r²SCAN+rVV10 gives bis(ethylcyclopentadienyl)ruthenium adsorbed on a full inhibitor layer of chlorotrimethylsilane (bound by SiMe3Cl → SiC3H8Cl* + ½ H2; 2.5 per nm²), less one molecule per cell, on pristine Ru(0001) (1.57 nm² cell) (remark: a better pose may have been missed; the inhibitors move aside, over an unknown barrier) a shortest C–Ru distance between the molecule and the surface (C in the molecule, Ru in the surface) of 2.40 Å, a shortest Ru(molecule)–Ru(surface) distance of 2.58 Å, a height of the precursor Ru atom above the topmost heavy atom of the undisturbed layer of -2.3 Å and a Q_Bader(adsorbate) of -0.09 e.